With r2SCAN+rVV10, we obtain for BaAu4As2 in C2/m a states at the Fermi level of 0.25 per eV per atom.

Calculations on Mg3CoPd12 in P4/mmm with DFT (r2SCAN) yield a states at the Fermi level of 0.94 per eV per atom.

With DFT (r2SCAN), we obtain for Fe6Si5 in C2/m, #12 a states at the Fermi level of 0.47 per eV per atom.

Calculations on Mn4YS8 in R-3m, #166 with DFT (r2SCAN) yield a states at the Fermi level of 0.46 per eV per atom.

With DFT (r2SCAN), we obtain for BaPdSi2 in Pmmn a states at the Fermi level of 0.34 per eV per atom.

With DFT (r2SCAN), we obtain for Ga2AuCs in Cmcm, #63 a states at the Fermi level of 0.48 per eV per atom.

Calculations on SnY4GeN in Cmcm, #63 with DFT (r2SCAN) yield a states at the Fermi level of 0.69 per eV per atom.

Calculations on Sn4InPd15 in P4/mmm, #123 with DFT (r2SCAN) yield a states at the Fermi level of 0.46 per eV per atom.

Calculations on Pd3RhCa2Ge4 in P-4m2, #115 with DFT (r2SCAN) yield a states at the Fermi level of 0.42 per eV per atom.

With DFT (r2SCAN), we obtain for Ag3TeSe in R32 a states at the Fermi level of 0.18 per eV per atom.

With DFT (r2SCAN), we obtain for WV6Ge in Amm2, #38 a states at the Fermi level of 0.97 per eV per atom.

With DFT (r2SCAN), we obtain for Ga3Cu2Hf2 in C2/m, #12 a states at the Fermi level of 0.36 per eV per atom.

Calculations on RhCoW2 in I4/mmm, #139 with DFT (r2SCAN) yield a states at the Fermi level of 0.51 per eV per atom.

Calculations on Ga3RuEr in Pm-3m, #221 with DFT (r2SCAN) yield a states at the Fermi level of 0.31 per eV per atom.

Calculations on NpHgBi2O8 in Cmmm, #65 with DFT (r2SCAN) yield a states at the Fermi level of 0.14 per eV per atom.

Calculations on Np3K5O12 in P-62m, #189 with r2SCAN+U yield a states at the Fermi level of 0.71 per eV per atom.

Calculations on Ga5ZnNi6 in Cmmm, #65 with DFT (r2SCAN) yield a states at the Fermi level of 0.44 per eV per atom.

With DFT (r2SCAN), we obtain for FePt3 in C2/m a states at the Fermi level of 0.82 per eV per atom.

Calculations on Pt4Sr2P3 in I-4m2, #119 with DFT (r2SCAN) yield a states at the Fermi level of 0.53 per eV per atom.

With DFT (r2SCAN), we obtain for ScPtRa2O6 in Fm-3m, #225 a states at the Fermi level of 0.50 per eV per atom.

With DFT (r2SCAN), we obtain for Ca2LaAg4 in Immm a states at the Fermi level of 0.59 per eV per atom.

Calculations on InAu4Sr in F-43m, #216 with DFT (r2SCAN) yield a states at the Fermi level of 0.56 per eV per atom.

With DFT (r2SCAN), we obtain for AuCu3Ti4 in P4mm, #99 a states at the Fermi level of 0.55 per eV per atom.

With DFT (r2SCAN), we obtain for Au3YLa2 in Cmmm, #65 a states at the Fermi level of 0.73 per eV per atom.

With DFT (r2SCAN), we obtain for Ni2Pt5Ge in Pbam a states at the Fermi level of 0.42 per eV per atom.

With DFT (r2SCAN), we obtain for Ga3Ir4NiY2 in P-4m2, #115 a states at the Fermi level of 0.53 per eV per atom.

Calculations on LaYPt in P4/nmm with DFT (r2SCAN) yield a states at the Fermi level of 1.12 per eV per atom.

With DFT (r2SCAN), we obtain for Y3Sn7 in Cmmm a states at the Fermi level of 0.33 per eV per atom.

With DFT (r2SCAN), we obtain for AlInZr4 in C2/m, #12 a states at the Fermi level of 0.57 per eV per atom.

Calculations on AuIr2Ta2 in P4/mbm, #127 with DFT (r2SCAN) yield a states at the Fermi level of 0.55 per eV per atom.

Calculations on Sc3Co6P5 in Pmmn with DFT (r2SCAN) yield a states at the Fermi level of 0.51 per eV per atom.

Calculations on ZnFe5Sc2B2 in P4/mbm, #127 with DFT (r2SCAN) yield a states at the Fermi level of 0.49 per eV per atom.